Q: What does DFT-PBEsol give for Fe3Co2Ni (P3m1, No. 156) (remark: not the ground state)?
A: The calculated band gap is 0.00 eV.

Task: estimate the HSE12s+SOC result for a (110)-oriented surface of CrB-type YGe (Cmcm, No. 63) (thickness t = 3.9 Å) (remark: doubtful: it includes the strain energy of another functional's geometry).
Answer: surface energy γ 1.67 J m-2